Computed values

RPBE on r2SCAN geometries gives Co migration by the vacancy mechanism in IrSi [Pnma] (on Ir's site, paired with a vacancy of Ir, axes b < a < c, rich limits set by the pure elements or spontaneous vacancies, ignoring other compounds) (remark: the same calculation in r2SCAN missed its lab check; diffusion in real samples may be far faster) an activation energy for diffusion including vacancy formation in the iridium-rich limit of 4.15 eV and an activation energy for diffusion including vacancy formation in the silicon-rich limit of 2.82 eV.
HSE06 on r2SCAN geometries gives a Ga atom (neighbours O at 1.84, 1.89, 1.93 and 2.20 Å; H at 1.63 Å; nearest metal Zn at 2.89 Å; 1.63 Å from the defect) at an O vacancy holding two H (charge 0; as two H on metals; the missing O was bonded to 2 In, 1 Ga and 1 Zn; nearest metals Zn at 2.1 Å, Ga at 2.1 Å, In at 2.2 Å, In at 2.3 Å and In at 3.4 Å) in amorphous 5:1:3 indium-gallium-zinc oxide (remark: such values missed their lab check; a learned potential made the glass) a ⁷¹Ga QCC (C_Q) of 11.5 MHz and a η<sub>Q</sub> of 0.38.
binary-encounter-Bethe (BEB) theory on G0W0 levels//ωB97X-D3(BJ) predicts that gaseous Mg(NH2)(OtBu) (name: amido(tert-butoxo)magnesium) (remark: not checked against measurements) has a k<sub>iz</sub> (Maxwellian, T<sub>e</sub> = 2 eV) of 5.8e-16 m³/s, a k<sub>iz</sub> (Maxwellian, T<sub>e</sub> = 3 eV) of 4.4e-15 m³/s, a k<sub>iz</sub> (Maxwellian, T<sub>e</sub> = 5 eV) of 2.8e-14 m³/s and a k<sub>iz</sub> (Maxwellian, T<sub>e</sub> = 10 eV) of 1.4e-13 m³/s.
r2SCAN+rVV10 gives the reaction O-SnCl* + Sb(SiMe3)3 → O-Sn(Sb(SiMe3)2)* + SiMe3Cl (ligand swap with a co-reactant; following O-H* + SnCl2 → O-SnCl* + HCl; the grafted Sn is bonded to one O and one OH of the surface) on α-cristobalite SiO<sub>2</sub>(101) with 4.9 Q3 silanols (single Si-OH) per nm² (1.63 nm² cell) (remark: not checked against measurements) a transition-state energy relative to the adsorbed state of 1.33 eV, a ΔE<sub>TS</sub> with reactants at infinite separation as reference of 0.17 eV and a reverse barrier from the adsorbed products of 0.79 eV.
transition-state theory with Eckart tunneling on PW6B95-D3(BJ)//ωB97X-D3(BJ) predicts that the gas-phase protolysis Rh(acac)(cod) + (CH3)2NNH2 → Rh(CH3N(CH3)NH)(cod) + Hacac (Hacac: acetylacetone (enol), acac: acetylacetonate, cod: 1,5-cyclooctadiene) (remark: the same calculation in ωB97M-V missed its lab check on rates) has a log10 k at 100 °C (high-pressure limit, k in cm³ molecule⁻¹ s⁻¹) of -27.8, a log10 k at 200 °C (high-pressure limit, k in cm³ molecule⁻¹ s⁻¹) of -25.3, a log10 k at 300 °C (high-pressure limit, k in cm³ molecule⁻¹ s⁻¹) of -23.7 and a log10 k at 400 °C (high-pressure limit, k in cm³ molecule⁻¹ s⁻¹) of -22.5.
rev-vdW-DF2 predicts that an ordered monolayer of the phosphonic acid C6H7O3P (R-PO(OH)2 → RPO3H* + ½ H2, R = phenyl) on Ni(111) (clean surface) (3.85 molecules per nm², 2 per cell) (remark: this kind of calculation missed its lab check) has a molecular layer thickness, taken as the vertical distance from the uncoated surface's top atom to the layer's top atom, H not counted of 6.7 Å.
PBEsol ΔSCF on r2SCAN+rVV10 geometries predicts that a C atom (in C2H6N; bonded to 3 H and N; C-N 1.46 Å) of the adsorbed product of the step Ti(NMe2)4 → Ti(NMe2)3* + NMe2* on O-precovered Ru(0001) (0.25 ML, hcp sites, 2×2) (coverage 0.99 per nm²) (remark: not checked against measurements; the product may have lower forms) has a core-level C 1s binding-energy shift (relative to C bonded to 3 H and N in gaseous Ti(NMe2)4, a mean over 8 such atoms, after adding the adsorbate-free surface's work function) of -0.06 eV.
optB88-vdW//rev-vdW-DF2 gives the reaction CoCp2(g) + 2 SiH4(g) → CoSi2(s) + 5 C2H2(g) + 4 H2(g) (remark: this method missed its lab check, putting depositions too far uphill) an electronic energy change of the reaction, ΔE of 8.33 eV, a reaction Gibbs energy at 200 °C with all gaseous species at partial pressures of 1 bar of 3.70 eV, a reaction Gibbs energy at 300 °C with all gaseous species at partial pressures of 1 bar of 2.84 eV and a reaction Gibbs energy at 400 °C with all gaseous species at partial pressures of 1 bar of 1.96 eV.